DFT results

We ran PBEsol on Zr5Pt (Cmmm) and found that its formation energy is -0.34 eV per atom.
When Ta4C2SbAs (P-6m2) is calculated with HSE06 (remark: doubtful: it includes the strain energy of another functional's geometry), the formation energy is -0.58 eV per atom.